DFT results

[LAK on r²SCAN geometries] a-Ga-Zn-O (cation ratio Ga:Zn = 1:1), O atom (bonded to 3 Ga; 2.88 Å from the defect) at an O vacancy holding two H (charge +2; as one H on metal and a hydroxyl; the missing O was bonded to 2 Ga and 1 Zn; nearest metals Ga at 1.8 Å, Zn at 2.2 Å, Ga at 2.9 Å, Zn at 3.1 Å and Ga at 3.2 Å) (remark: such values missed their lab check; a learned potential made the glass): C_Q (e²qQ/h) of ¹⁷O = 5.19 MHz
[PBEsol] C diffusion along the Σ19 (331)[1-10] symmetric tilt grain boundary in fcc Cu (remark: the same calculation in r2SCAN missed its lab check): diffusion barrier of interstitial C along [1-10] = 0.41 eV, diffusion barrier of interstitial C along [11-6] = 1.59 eV